Simulation summary

the gas-phase dissociative ionization e⁻ + Nb(vinyl)F4 → Nb(vinyl)F3 + F⁺ + 2 e⁻ | r²SCAN-D4//ωB97X-D3(BJ) (remark: not checked against measurements) | thermochemical threshold energy at 0 K 22.98 eV
h-BN-like AlN with 16.7% B substitution on the cation sublattice, layers constrained to be planar, epitaxial constraint: wurtzite-phase (0001), biaxial strain +3%, single quasirandom configuration, Al<sub>40</sub>B<sub>8</sub>N<sub>48</sub> | LDA (remark: the same calculation in HSE06 missed its lab check) | calculated band gap (counting any defect levels) 3.23 eV
third transition state in the aqueous cleavage of the Si-Si bond of Si(SiH3)2(OH)-SiH3 (a cluster model of silicon) by OH⁻, 3 further explicit waters, etchant at 1 mol/L, associative path; at this point: H transfer | B3LYP-D4/C-PCM | Si-Si distance (bond to the leaving group) 4.062 Å | magnitude of the imaginary frequency 1028 cm-1
W-decorated (21-31) twin boundary of hcp-Ru, segregant areal density 1.07 nm^-2 | PBEsol (remark: the same calculation in r2SCAN missed its lab check) | segregation energy from its most stable site in bulk Ru (negative if bound) (most stable site) -0.27 eV